Simulation summary

potassium rhodium oxide (K3RhO4) (I-42m, #121) was studied in r2SCAN, where its net magnetic moment equals 0.5 μB/atom.
NaLaS2 (sodium lanthanum disulfide) (Cmmm, #65) was studied in HSE06, where its net magnetic moment equals 0.0 μB/atom.
calcium titanium fluoride (CaTiF5) (C2/c, #15) was studied in PBE, where its net magnetic moment equals 0.1 μB/atom.
cesium lead indium oxide (CsPb2InO6) (Immm, #71) was studied in r²SCAN+rVV10, where its net magnetic moment equals 0.0 μB/atom.
Within r2SCAN, ilmenite-type zinc metasilicate is found to have a net magnetic moment of 0.0 μB/atom.
calcium magnesium disilicate diopside was studied in PBE, where its net magnetic moment equals 0.0 μB/atom.
the Ti-Ni-Bi compound Ti4NiBi2 (I4/mcm, #140) was studied in r²SCAN+rVV10, where its net magnetic moment equals 0.0 μB/atom.
the Ba-Cd-Zn compound BaCdZn (P63/mmc, #194) was studied in r2SCAN, where its net magnetic moment equals 0.0 μB/atom.